Calculations on AgRb2C3 (R3m) with DD-RSH-CAM with spin-orbit coupling yield a calculated bandgap difference (lowest direct − fundamental, DD-RSH-CAM) of 0.07 eV.
Calculations on potassium hydrogen carbonate (P-1) with DD-RSH-CAM yield a calculated bandgap difference (lowest direct − fundamental, DD-RSH-CAM) of 0.21 eV.
With DD-RSH-CAM with spin-orbit coupling, we obtain for ZnCdS2 (Pmc21) a calculated bandgap difference (lowest direct − fundamental, DD-RSH-CAM) of 0.00 eV.
Calculations on AgNa2As (Cmcm) with DD-RSH-CAM with spin-orbit coupling yield a calculated bandgap difference (lowest direct − fundamental, DD-RSH-CAM) of 0.00 eV.
With DD-RSH-CAM with spin-orbit coupling, we obtain for CdTlBr3 (Cmcm) a calculated bandgap difference (lowest direct − fundamental, DD-RSH-CAM) of 0.10 eV.
Calculations on HgTl2Cl4 (P4/mmm) with DD-RSH-CAM with spin-orbit coupling yield a calculated bandgap difference (lowest direct − fundamental, DD-RSH-CAM) of 0.00 eV.
Calculations on Bi4CdCaBa4 (I222) with DD-RSH-CAM with spin-orbit coupling yield a calculated bandgap difference (lowest direct − fundamental, DD-RSH-CAM) of 0.13 eV.
With DD-RSH-CAM with spin-orbit coupling, we obtain for silver bismuth tetraiodide (P2/m) a calculated bandgap difference (lowest direct − fundamental, DD-RSH-CAM) of 0.03 eV.
With DD-RSH-CAM with spin-orbit coupling, we obtain for Ga2Cs2GeAs4 (Ibam) a calculated bandgap difference (lowest direct − fundamental, DD-RSH-CAM) of 0.03 eV.
Calculations on LiBH4 (P21) with DD-RSH-CAM yield a calculated bandgap difference (lowest direct − fundamental, DD-RSH-CAM) of 0.38 eV.
With DD-RSH-CAM with spin-orbit coupling, we obtain for BaAl2O7B2 (R32) a calculated bandgap difference (lowest direct − fundamental, DD-RSH-CAM) of 0.02 eV.
With DD-RSH-CAM with spin-orbit coupling, we obtain for cesium lead tribromide (Cmcm) a calculated bandgap difference (lowest direct − fundamental, DD-RSH-CAM) of 0.12 eV.
Calculations on SnK2As2 (Ibam) with DD-RSH-CAM with spin-orbit coupling yield a calculated bandgap difference (lowest direct − fundamental, DD-RSH-CAM) of 0.10 eV.
With DD-RSH-CAM with spin-orbit coupling, we obtain for B2 thallium(I) chloride a calculated bandgap difference (lowest direct − fundamental, DD-RSH-CAM) of 0.27 eV.
With DD-RSH-CAM with spin-orbit coupling, we obtain for SnHfBa2O6 (Fm-3m) a calculated bandgap difference (lowest direct − fundamental, DD-RSH-CAM) of 0.00 eV.
Calculations on AlNaS2 (I-42d) with DD-RSH-CAM yield a calculated bandgap difference (lowest direct − fundamental, DD-RSH-CAM) of 0.00 eV.